DFT results

Task: estimate the DFT-PBEsol result for ZrTe3Se (Ama2, #40).
Answer: compression modulus 30 GPa

Q: What does MACE-MPA-0 (machine-learned potential) give for the Sr-Pt-Pb compound SrPtPb (P-6m2, #187)?
A: The ΔEf is -0.60 eV/atom.

Task: estimate the DFT-r2SCAN result for the Ta-Pt-Pd compound TaPt2Pd (Pmmn, #59) (biaxially strained by -0.8% in the (001) plane).
Answer: lattice constant a 4.540 Å, unit-cell parameter b 5.516 Å, cell length c 4.903 Å, ρ 18.33 g cm⁻³, ⟨dNN⟩ 2.755 Å and distance from tantalum to the closest atom in its first coordination shell 2.758 Å

Task: estimate the PET-OMat-S (machine-learned potential) result for KSc2Cl6 (potassium scandium chloride) (P-31m, #162) (remark: without LO-TO splitting).
Answer: maximum zone-center phonon frequency (no LO-TO splitting) 309 cm-1

Q: What does optB86b-vdW give for C18H8N4O2 (C2/m) (at 4 GPa)?
A: The directional harmonic mean hole mass ⟨1/mh*⟩⁻¹ is 1.640 m₀.

Q: What does MACE-MPA-0 (machine-learned potential) give for TiNiSi3 (titanium nickel silicide) (Cmmm, #65)?
A: The G_VRH is 66.02 GPa, the polycrystalline Young's modulus (Hill) is 169.0 GPa, the VRH Poisson's ratio is 0.280, the longitudinal acoustic velocity (polycrystalline average) is 7.007 km/s, the transverse acoustic velocity vT in polycrystalline form is 3.876 km/s and the elastic-constant Debye temperature TD is 528.2 K.

Task: estimate the DFT-r2SCAN result for the W-Mo-Co compound W2MoCo3 (Pmm2, #25) (external pressure of 6 GPa).
Answer: longest center-to-vertex distance in the Mo coordination polyhedron 2.908 Å and relative change in volume ΔV/V0 -1.995 %

Q: What does rSCAN give for Y3GeC (Pm-3m, #221)?
A: The density of states within about 0.2 eV of the Fermi energy is 0.422 states/eV per atom.

Task: estimate the r2SCAN+D3(BJ) result for C12H16Cl4N2O6Pt (P-1, #2) (external pressure of 4 GPa) (remark: without LO-TO splitting).
Answer: maximum zone-center phonon frequency (no LO-TO splitting) 3672 cm-1

Q: What does DFT-HSE06 give for Rb4ZrTiAs4 (rubidium zirconium titanium arsenide) (I222, #23)?
A: The volume is 35.8 Å^3/atom.

Q: What does PET-OMat-S (machine-learned potential) give for Al5N2As3 (R3m, #160) (remark: without LO-TO splitting)?
A: The maximum zone-center phonon frequency (no LO-TO splitting) is 681 cm-1.

Task: estimate the DFT (LDA) result for AsCl3 (R-3, #148) (external pressure of 4 GPa).
Answer: calculated bandgap 3.20 eV

Task: estimate the WC result for the Fe-Al compound Fe5Al3 (Cmmm, #65).
Answer: density of states within about 0.2 eV of the Fermi energy 0.931 states/eV per atom, spin polarization P close to the Fermi level -35.47 % and largest local spin magnetic moment μ_spin 1.978 μB

Task: estimate the MACE-MPA-0 (machine-learned potential) result for CaTa2O6 (P4/mmm).
Answer: G_VRH 86.15 GPa, polycrystalline Young's modulus (Hill) 225.3 GPa, C11 385.8 GPa, C12 69.12 GPa, C13 108.8 GPa and C33 418.6 GPa

Q: What does PET-MAD-S 1.6 (machine-learned potential) give for CdPbAs2 (cadmium lead arsenide) (I-42d, #122)?
A: The volume is 29.9 Å^3/atom.

Task: estimate the AM05 result for Hg3Zn2Te5 (mercury zinc telluride) (Cm, #8).
Answer: volume 31.5 Å^3/atom